- tetragonal BaSrHf2O6 (P4/mmm): GGA-PBE cell length a 4.166 Å, unit-cell parameter c 8.331 Å, ρ 7.787 g/cm³, mean nearest-neighbor separation 2.247 Å, shortest center-to-vertex distance in the Hf coordination polyhedron 2.057 Å, longest Hf bond length in the first coordination shell 2.109 Å
- cubic BaSrRuTiO<sub>6</sub> (#216): GGA-PBE mean atomic volume 12.7 Å3/atom
- monoclinic ScCu<sub>3</sub>In<sub>2</sub>O<sub>6</sub> (#12), uniaxial strain ∥ [010]: +1.5%: GGA-PBEsol (remark: doubtful) reciprocal of the direction-averaged inverse hole effective mass 3.154 m0
- rhombohedral Pb<sub>2</sub>SnHfO<sub>6</sub> (#160), uniaxial strain ∥ [11-20]: -1.5%: GGA-PBE mean transverse normal strain 0.445 %